DFT results

Task: estimate the BEEF-vdW on rescaled rev-vdW-DF2 geometries result for subsurface interstitial O under the Si/Ti-terminated Ti5Si3(0001) surface (the most weakly bound atom of an adsorbed layer of 4.2 O atoms/nm² (2 per cell), with the others left on the surface, most stable site up to 2.15 Å deep) (remark: the same calculation in rev-vdW-DF2 missed its lab check on pure metals).
Answer: energy relative to O on the surface -1.28 eV